Crystal; Symmetry; Theory; Energy relative to the ordered P4/mmm structure [meV per atom]
CoNi3Si8; No. 139; GFN1-xTB (tight binding); -1.016